According to HSE06, Bi2Sn3Te6 [R3m] has a calculated band gap of 0.00 eV.
At the r2SCAN level, Na3PaTi2S6 [C2/m] shows a calculated direct band gap of 0.41 eV and a calculated band gap with SOC of 0.35 eV.
According to r²SCAN+U+rVV10, TlGeVBr6 [P312] has a basal-plane hole effective mass of 2.6 m_0 and an effective hole mass along the crystallographic c axis of 2.0 m_0.
At the r2SCAN level, CaMgGa4 [P-6m2] shows an EFG tensor eigenvalue Vzz for Ca of 0.62 ×10²¹ V/m², an electric field gradient asymmetry η at the calcium nucleus of 0.00, an abs(CQ) for Ca of 0.608 MHz, a highest Ca NQR frequency of 0.130 MHz, an EFG tensor eigenvalue Vzz for Mg of -0.07 ×10²¹ V/m² and an electric field gradient asymmetry η at the magnesium nucleus of 0.00.
At the r2SCAN level, YHfRhIr [F-43m] shows a reflection dip wavelength λ_dip of 430 nm and a reflectance at the dip minimum of 31 %.
According to r2SCAN, Sc2NiSn [P21/m] has a bare conduction-electron plasma energy Ep of 1.87 eV, a minimum principal-axis bare plasma energy ħω_p,min of 1.70 eV, a lowest plasmon energy ħω_pl of 14.20 eV, a Q_LSP (−ε′/ε″) at 633 nm of 0.03, an opaque-surface solar absorptance α_sol of 47 % and a daylight transmittance of a 10 nm film of 29 %.
According to r2SCAN, Cu5Ge [C2/m] has an imaginary part of the dielectric constant due to interband transitions at 0.5 eV of 59, an imaginary part of the dielectric constant due to interband transitions at 0.75 eV of 39, an imaginary part of the dielectric constant due to interband transitions at 1 eV of 28, an imaginary part of the dielectric constant due to interband transitions at 1.25 eV of 21, an imaginary part of the dielectric constant due to interband transitions at 1.5 eV of 13 and an imaginary part of the dielectric constant due to interband transitions at 2 eV of 11.
At the r2SCAN level, La8RuCu2 [C2/m] shows an optical dielectric constant (real part, 633 nm) of -8.7 and an ε″(633 nm) of 23.
At the r2SCAN level, ZrCu2P2 [P-3m1] shows a reflection dip wavelength λ_dip of 650 nm and a reflectance at the dip minimum of 43 %.
At the r2SCAN level, C36 MgNi2 [P63/mmc] shows a reflectance at 450 nm of 57 %, a reflectance at 550 nm of 63 %, a reflectance at 633 nm of 66 % and a reflectance at 650 nm of 66 %.
At the r²SCAN+rVV10 level, Y4AuPTe2 [P2/m] shows a density of states at the Fermi energy of 0.60 per eV per atom.
At the r2SCAN level, LaAu5Ga2Sn [P4/mmm] shows a reflectance at 450 nm of 55 %, a reflectance at 550 nm of 55 %, a reflectance at 633 nm of 55 % and a reflectance at 650 nm of 56 %.
At the r²SCAN+U+rVV10 level, CuCr2O7·2H2O [P21/c] shows an average Cu Bader charge of 1.36 e, an average Cr Bader charge of 2.20 e, an average O Bader charge of -0.93 e and an average H Bader charge of 0.65 e.
According to r2SCAN, Ta14WMo [P4/mmm] has a shear elastic modulus of 66.4 GPa, a Young's modulus E of 180 GPa, a ν of 0.36, a mass per unit volume of 16.5 g/cm3, a modulus of hydrostatic compression of 213 GPa and a universal anisotropy index A^U of 0.01.
According to r2SCAN, ScMo2Al4 [I4/mmm] has a volume of 16.5 Å^3/atom.
At the r²SCAN+rVV10 level, Ba12Pd5Pt [C2/m] shows a density of states at the Fermi energy of 0.45 per eV per atom.
At the r2SCAN level, ZrVRu [Imma] shows an optical dielectric constant (real part, 633 nm) of 2.1 and an ε″(633 nm) of 36.
According to r²SCAN shifted to the HSE06 gap, TlCoZrS3 [P21/m] has a calculated excess of the optical onset over the energy gap of 0.10 eV, a direct absorption onset at α = 10 μm⁻¹ of 2.21 eV, a direct contribution to the absorption coefficient at 589 nm of 7.4 per μm and an ideal solar cell efficiency for a 0.5 μm thick absorber with direct absorption only of 29.4 %.
According to r2SCAN, BaReH9 [Cmcm] has an elastic constant C44 of 19.4 GPa, an elastic constant C55 of 22.2 GPa and an elastic constant C66 of 14.1 GPa.
At the r2SCAN level, La4Re6O19 [I23] shows an EFG tensor eigenvalue Vzz for La of 9.58 ×10²¹ V/m², an electric field gradient asymmetry η at the lanthanum nucleus of 0.03, an abs(CQ) for La of 47.7 MHz, a highest La NQR frequency of 10.2 MHz, an EFG tensor eigenvalue Vzz for Re of 6.66 ×10²¹ V/m² and an electric field gradient asymmetry η at the rhenium nucleus of 0.72.
According to r²SCAN+rVV10, Cs3CaMg2Cl9 [P-3m1] has an EFG tensor eigenvalue Vzz for Ca of -0.22 ×10²¹ V/m², an electric field gradient asymmetry η at the calcium nucleus of 0.00, an abs(CQ) for Ca of 0.220 MHz, a highest Ca NQR frequency of 0.047 MHz, an EFG tensor eigenvalue Vzz for Mg of 0.033 ×10²¹ V/m² and an electric field gradient asymmetry η at the magnesium nucleus of 0.00.
According to r2SCAN, Ti6InSb [Pm-3] has a CIE 1976 lightness of 79, a CIE 1976 a* coordinate of -1, a CIELAB b* of 3 and a C* (CIELAB color) of 3.
At the r2SCAN level, Sc2Bi [I4/mmm] shows a Fermi-level DOS projected onto Sc 3d orbitals (per eV per Sc atom) of 0.94, a Fermi-level DOS projected onto Bi 6s orbitals (per eV per Bi atom) of 0.003 and a Fermi-level DOS projected onto Bi 6p orbitals (per eV per Bi atom) of 0.061.
At the r2SCAN level, Sc4NiAu3 [P4/mmm] shows a volume of 18.4 Å^3/atom.
At the r2SCAN level, ZrTi2Pd3 [P4/mmm] shows a reflectance at 450 nm of 41 %, a reflectance at 550 nm of 53 %, a reflectance at 633 nm of 62 % and a reflectance at 650 nm of 63 %.
At the r2SCAN level, FePdPt2 [P4/mmm] shows a mean interband ε″ (800–2500 nm) of 41.
At the r2SCAN level, BaIrCu2 [R3m] shows an imaginary part of the dielectric constant due to interband transitions at 3 eV of 10 and an imaginary part of the dielectric constant due to interband transitions at 5 eV of 4.8.
According to r2SCAN, LaNiRhSnP [P4/nmm] has a reflectance at 450 nm of 42 %, a reflectance at 550 nm of 49 %, a reflectance at 633 nm of 50 % and a reflectance at 650 nm of 50 %.
At the r2SCAN level, Ca5Ni2Sb [I4/mcm] shows an occupation n_3d per Ni atom of 9.1, an EF-referenced center of mass of the occupied Ni 3d partial DOS of -1.42 eV, an occupation n_5s per Sb atom of 1.8, an EF-referenced center of mass of the occupied Sb 5s partial DOS of -9.49 eV, an occupation n_5p per Sb atom of 4.9 and an EF-referenced center of mass of the occupied Sb 5p partial DOS of -2.67 eV.
According to r²SCAN shifted to the HSE06 gap, KZn4P3 [R-3m] has a RI at 589 nm (polarization ⊥ c) of 3.67 and a c-axis refractive index at 589 nm of 3.35.
According to r2SCAN, Hf5Mn4Al [P4/mmm] has a product of resistivity and electron mean free path along the least favourable axis of 120 ×10⁻¹⁶ Ω m².
At the r2SCAN level, Ir2ZrAl [P4/mmm] shows a volume-normalised absorption cross-section of a small spherical particle in water over 400–700 nm of 12 μm²/μm³ and a volume-normalised absorption cross-section of a small spherical particle in water over 700–1350 nm of 8.7 μm²/μm³.